Computed values

La2Rh2Zn3 (space group C2/m) by r2SCAN -> unscreened plasma energy of free electrons 3.35 eV, least unscreened plasma energy over polarisations 2.78 eV, lowest plasmon 12.46 eV, sunlight absorbed by an opaque piece 45 %, daylight through a 10 nm film 25 %, width of hyperbolic range 0.00 eV
Y2CoIr (space group Fm-3m) by r2SCAN -> unscreened plasma energy of free electrons 3.55 eV, lowest plasmon 11.05 eV, sunlight absorbed by an opaque piece 47 %, daylight through a 10 nm film 26 %, mean interband ε2 from 800 to 2500 nm 26
orthorhombic Ca2NiRh4B4 (space group Fmmm) by r2SCAN -> unscreened plasma energy of free electrons 2.13 eV, least unscreened plasma energy over polarisations 2.03 eV, lowest plasmon 12.93 eV, plasmonic quality −ε1/ε2 at 633 nm 0.10, sunlight absorbed by an opaque piece 47 %, daylight through a 10 nm film 26 %
ScNi4Pt (space group F-43m) by r2SCAN -> unscreened plasma energy of free electrons 3.48 eV, plasmonic quality −ε1/ε2 at 633 nm 0.37, sunlight absorbed by an opaque piece 36 %, daylight through a 10 nm film 22 %, mean interband ε2 from 800 to 2500 nm 57
LaRuGa (space group Pnma) by r2SCAN -> unscreened plasma energy of free electrons 3.10 eV, least unscreened plasma energy over polarisations 2.91 eV, lowest plasmon 13.20 eV, sunlight absorbed by an opaque piece 45 %, daylight through a 10 nm film 22 %, width of hyperbolic range 0.00 eV
hexagonal CaZn5 (space group P6/mmm) by r2SCAN -> unscreened plasma energy of free electrons 6.30 eV, least unscreened plasma energy over polarisations 5.98 eV, lowest plasmon 11.57 eV, plasmonic quality −ε1/ε2 at 633 nm 0.01, sunlight absorbed by an opaque piece 32 %, daylight through a 10 nm film 17 %
LaTiP2 (space group R-3m) by r2SCAN -> unscreened plasma energy of free electrons 3.91 eV, least unscreened plasma energy over polarisations 3.82 eV, lowest plasmon 16.07 eV, sunlight absorbed by an opaque piece 55 %, daylight through a 10 nm film 32 %, width of hyperbolic range 0.00 eV
tetragonal Sc3AuAl2 (space group P4/mmm) by r2SCAN -> unscreened plasma energy of free electrons 3.38 eV, least unscreened plasma energy over polarisations 2.55 eV, lowest plasmon 13.32 eV, plasmonic quality −ε1/ε2 at 633 nm 0.11, sunlight absorbed by an opaque piece 43 %, daylight through a 10 nm film 25 %
Zr4InN2 (space group Cmcm) by r2SCAN -> unscreened plasma energy of free electrons 3.25 eV, least unscreened plasma energy over polarisations 2.35 eV, lowest plasmon 15.44 eV, sunlight absorbed by an opaque piece 46 %, daylight through a 10 nm film 29 %, width of hyperbolic range 0.00 eV
tetragonal PdCu5Au4 (space group P4/mmm) by r2SCAN -> unscreened plasma energy of free electrons 7.29 eV, least unscreened plasma energy over polarisations 7.16 eV, plasmonic quality −ε1/ε2 at 633 nm 1.1, sunlight absorbed by an opaque piece 25 %, daylight through a 10 nm film 37 %, width of hyperbolic range 0.00 eV
Sc5ON4 (space group Immm) by r2SCAN -> unscreened plasma energy of free electrons 4.12 eV, least unscreened plasma energy over polarisations 3.60 eV, lowest plasmon 1.70 eV, interband onset 2.88 eV, width of clear window above plasmon 1.18 eV, sunlight absorbed by an opaque piece 56 %
UIn3 (space group Pm-3m) by r2SCAN -> unscreened plasma energy of free electrons 4.94 eV, lowest plasmon 12.54 eV, plasmonic quality −ε1/ε2 at 633 nm 0.21, sunlight absorbed by an opaque piece 37 %, daylight through a 10 nm film 16 %, mean interband ε2 from 800 to 2500 nm 29